Simulation summary

vdW-DF-C09 gives S [P4₁2₁2, No. 92] (at 4 GPa) an enthalpy relative to the P42/mnm phase of -16.68 meV per atom.

HSE06 gives ordered PbSe₀.₅Te₀.₅ [Fd3̄m, No. 227] a ρ of 8.097 g/cc, a ⟨dNN⟩ of 3.137 Å and a lattice parameter a of 12.68 Å.

PBEsol gives Mg1 Sn3 [Pm3̄m, No. 221] (on the lattice of LaSn3) a ⟨dNN⟩ of 3.345 Å and a mean distance between the magnesium site and the 12 closest atoms of 3.345 Å.

PBEsol predicts that F6 Fe1 Ni1 [R3̄, No. 148] (at 2 GPa) has a volume per atom of 11.2 Å³/atom.

SevenNet-l3i5 (machine-learned potential) predicts that ordered Hg₀.₄Zn₀.₆Te [I4̄m2, No. 119] (+3% biaxial strain in the (001) plane) has an elastic strain energy of 7.172 meV per atom and a mean in-plane stress (negative in compression) of 1.172 GPa.

r2SCAN predicts that As2 Ba1 Ca1 Sn1 [Cmc2₁, No. 36] has an E_form of -1.04 eV atom⁻¹.

MACE-MPA-0 (machine-learned potential) gives Al2 Cu1 Ni3 [P3m1, No. 156] (-1.2% biaxial strain in the (11-20) plane) an elastic strain energy of 2.926 meV per atom and a mean in-plane stress (negative in compression) of -3.227 GPa.

LDA predicts that Ag6 Au2 Bi1 [Immm, No. 71] (remark: doubtful) has a D(E) averaged from about 0.2 eV below to about 0.2 eV above EF of 0.266 states/eV per atom.

r2SCAN predicts that HfZr6In [Amm2] has a lattice parameter a of 8.914 Å, a length of lattice vector b of 6.416 Å, a cell parameter along the c axis of 19.20 Å, a ρ of 7.629 g/cc, a ⟨dNN⟩ of 3.143 Å and a smallest first-neighbour distance of zirconium of 3.120 Å.

SevenNet-0 (machine-learned potential) gives Mn4 Ni1 Pt4 [I4/mmm, No. 139] (remark: not the ground state) an elastic modulus C11 of 139.7 GPa, an elastic modulus C12 of 172.9 GPa, an elastic modulus C13 of 185.6 GPa, an elastic modulus C33 of 279.5 GPa and an elastic modulus C44 of 56.30 GPa.

LDA gives Be1 Ge2 Mg1 P4 [I4̄, No. 82] (remark: doubtful: it includes the strain energy of another functional's geometry) an E_form of -0.25 eV atom⁻¹.

SevenNet-l3i5 (machine-learned potential) gives Ga6 O12 S1 Sr4 [I4̄3m, No. 217] an E_form of -2.21 eV atom⁻¹.

LDA gives TlFeCl6 [R-3] a largest atomic spin magnetic moment of 3.568 μ_B.

r2SCAN predicts that Ag7Ga2 [P-3m1] (+1% uniaxial strain along [0001]) has a lattice parameter a of 4.564 Å, a cell parameter along the c axis of 8.550 Å, a ρ of 9.631 g/cc, a ⟨dNN⟩ of 2.752 Å, a smallest first-neighbour distance of silver of 2.699 Å and a longest Ag bond length in the first coordination shell of 3.426 Å.

PBEsol predicts that Al1 C1 W2 [P6₃/mmc, No. 194] (+1.12% shear strain between [11-20] and [0001]) has a D(E) averaged from about 0.2 eV below to about 0.2 eV above EF of 0.620 states/eV per atom, an elastic strain energy of 0.733 meV per atom and a shear stress of 1.575 GPa.

r2SCAN gives ordered Ga₂S₀.₅Te₂.₅ [C2/m, No. 12] a calculated E_gap of 0.00 eV.